Formula  Space group  System  Theory  Remark  Surface energy γ [J/m^2]  experimental value
SnCdCs₂Te₄ (110) surface  I4̄2m, no. 121  -  DFT-r2SCAN  may be polar  0.54  -
chalcopyrite ZnGeSb₂ (110) surface  -  -  DFT-PBEsol  -  0.58  -
chalcopyrite NaPN₂ (001) surface  -  -  DFT-r2SCAN  -  1.87  -
Ta5Mn3  P-4m2  (110) surface  DFT-r2SCAN  -  2.52  -
Fe6Ga2Al  C2/m  (10-2) surface  DFT-r2SCAN  -  2.09  -
Zn₂CdO₃ (010) surface  Cmc2₁, no. 36  -  DFT-r2SCAN  -  1.03  -
weberite-type Na₂Te₂O₇ (001) surface  -  -  DFT-r2SCAN  may be polar  1.12  -
CdGdCsTe₃ (010) surface  Cmcm, no. 63  -  r2SCAN+rVV10  -  0.28  -
Ca₃Li₄Si₂N₆ (010) surface  C2/m, no. 12  -  DFT-r2SCAN  -  1.13  -
Ta₃Ti₅Ra₃LiO₂₁ (112) surface  Cmc2₁, no. 36  -  DFT-r2SCAN  -  1.05  -
Cu2ScSe3  C2/m  (100) surface  DFT-r2SCAN  -  0.34  -
Zn₄CsAs₃ (102) surface  P4/mmm, no. 123  -  r2SCAN+rVV10  -  0.46  -
LaCa₃Ge₂ (021) surface  Pmc2₁, no. 26  -  DFT-PBEsol  -  0.77  -
MoTbO₄F (102̄) surface  P2₁/c, no. 14  -  DFT-r2SCAN  -  0.46  -
Ti₃FeS₆ (21̄1̄2) surface  P3̄1c, no. 163  -  DFT-r2SCAN  -  0.52  -
scheelite-type VYO₄ (211) surface  -  -  r2SCAN+rVV10  -  1.25  -
Sc5CCl8  C2/m  (201) surface  DFT-r2SCAN  -  0.22  -
Zn₂Ag₄Zr₃ (101) surface  Cccm, no. 66  -  r2SCAN+rVV10  -  1.73  -
CsI₂F (100) surface  P4/mmm, no. 123  -  r2SCAN+rVV10  -  0.21  -
Mn₃LiO₆ (201) surface  Cm, no. 8  -  DFT-r2SCAN  -  0.53  -
HgZnTeS  R3m  (11-26) surface  DFT-r2SCAN  perhaps lowered by a distortion  0.12  -
CdHg₂MgSe₄ (001) surface  I4̄2m, no. 121  -  r2SCAN+rVV10  -  0.28  -
AuRbTe (112̄4) surface  P6₃/mmc, no. 194  -  r2SCAN+rVV10  -  0.33  -
GaZnAgS₃ (201) surface  P2₁, no. 4  -  r2SCAN+rVV10  perhaps lowered by a distortion  0.53  -
Ti2NbBi  P42/mmc  (221) surface  DFT (LDA)  -  1.70  -
Ga₂Zn₃CdAg₂S₈ (010) surface  P1, no. 1  -  r2SCAN+rVV10  -  0.56  -
NbWNi6  Pmm2  (010) surface, no spin  DFT-r2SCAN  -  2.83  -
Ta3P  P42/n  (110) surface  DFT-r2SCAN  -  2.23  -
SnRhS (010) surface  P2₁/c, no. 14  -  DFT-r2SCAN  -  1.10  -
La₂SbS₅ (111) surface  Pbam, no. 55  -  DFT-r2SCAN  -  0.57  -
γ-Si₃N₄ (210) surface  Fd3̄m, no. 227  -  DFT-r2SCAN  may be polar  3.27  Si3N4 (phase not stated): mean surface energy = 1.8 J/m² (clean powder)
AgAl2AsSe2  I-4m2  (001) surface  r2SCAN+rVV10  -  0.47  -